Simulation summary

| Compound | Symmetry | Case | Method | Result |
|---|---|---|---|---|
| Pt₄Cu | I4/mmm, tetragonal | - | r²SCAN | electronic density of states near the Fermi level (within about 0.2 eV) 1.409 states/eV per atom |
| CoNiCuAl₂ | P3m1, trigonal | +1.5% shear strain between [0001] and [1-100] | rSCAN | electronic density of states near the Fermi level (within about 0.2 eV) 0.543 states/eV per atom |
| ordered Ta₀.₅Nb₀.₅W₂ | Cmm2, orthorhombic | - | GGA-PBEsol | electronic density of states near the Fermi level (within about 0.2 eV) 0.492 states/eV per atom; Voigt–Reuss–Hill shear modulus 112.3 GPa; VRH-averaged elastic modulus E 296.2 GPa; unscreened plasma energy averaged over polarisation directions 6.399 eV; product of resistivity and electron mean free path, averaged over directions 9.426 10⁻¹⁶ Ω m²; Hill-averaged Poisson ratio 0.319 |
| Sc2GeSb | R-3m | - | r2SCAN+rVV10 | electronic density of states near the Fermi level (within about 0.2 eV) 0.522 states/eV per atom; average electron speed at the Fermi level 5.338 10⁵ m/s |
| Zr₃SiC | Pm-3m, cubic | - | r²SCAN | electronic density of states near the Fermi level (within about 0.2 eV) 0.766 states/eV per atom |
| MnCoRhSn | Pmmm, orthorhombic | - | PBEsol+SOC | electronic density of states near the Fermi level (within about 0.2 eV) 0.432 states/eV per atom; maximum site-projected spin moment 3.472 μB; maximum on-site orbital magnetic moment (absolute value) 0.050 μB |
| Mo2SeTe3 | Pm | -1.5% uniaxial strain along [100] | rVV10 | electronic density of states near the Fermi level (within about 0.2 eV) 0.282 states/eV per atom; elastic strain energy 1.915 meV/atom; tension-positive uniaxial stress -1.698 GPa |
| VZrCN | P4/nmm, tetragonal | - | r²SCAN | electronic density of states near the Fermi level (within about 0.2 eV) 0.431 states/eV per atom |
| Co₂Ni₂GeTi | P4mm, tetragonal | - | AM05 | electronic density of states near the Fermi level (within about 0.2 eV) 1.090 states/eV per atom |
| C15 NbCr2 | Fd-3m | -1.6% uniaxial strain along [001] | HISS+SOC | electronic density of states near the Fermi level (within about 0.2 eV) 0.558 states/eV per atom; elastic strain energy -1.198 meV/atom; tension-positive uniaxial stress 3.075 GPa |
| WAg₂Cu | P4/mmm, tetragonal | - | GGA-PBEsol | electronic density of states near the Fermi level (within about 0.2 eV) 0.585 states/eV per atom; Voigt–Reuss–Hill shear modulus 55.03 GPa; VRH-averaged elastic modulus E 149.6 GPa; c11 320.9 GPa; c12 101.2 GPa; c13 140.4 GPa |
| Ta₂ZnAl | Amm2, orthorhombic | - | LDA (VWN) | electronic density of states near the Fermi level (within about 0.2 eV) 0.480 states/eV per atom; average electron speed at the Fermi level 3.808 10⁵ m/s |